crystal	symmetry	case	theory	remark	result
trigonal TlMnAsI6	P312	I_i^×, 27-atom cell	DD-r²SCANH	-	calculated largest gap near E_F 1.350 eV; calculated HOMO-LUMO gap 1.063 eV; total spin moment m_s of the cell 14 μ_B; highest spin magnetic moment among all atomic sites 4.623 μ_B
rhombohedral NaAcPo2	R-3m	(10-10) surface, 8.3 Å film	HSE06	-	E_vac − E_VBM 4.7 eV
hexagonal Ca2Pd6As3	P-62m	(10-10) surface, 18.9 Å film	rev-vdW-DF2	-	average DOS within approximately ±0.2 eV of the Fermi level 0.348 states/eV per atom
Y4Ge2N	I4/mmm	(001) surface, 22.6 Å film	HSE06	-	WF 2.6 eV
tetragonal Ag2LiPO4	I-4	-	MACE-MPA-0 (machine-learned potential)	-	average volume per atom 13 A^3/atom
orthorhombic MgB4	Pnma	(001) surface, 11.1 Å film	TPSS	doubtful	WF 3.6 eV
monoclinic HfRh6Al5	C2/m	Vac_Al^× (site 2 of 3), 36-atom cell	r²SCAN	-	mean outward relaxation of the nearest neighbours around the defect -0.004 angstrom; largest displacement of a host atom 0.106 angstrom
orthorhombic Zr3GeO8	Fmm2	Br_O (4-fold site), 1 in 16	r²SCAN	-	ΔE_sub 6.8 eV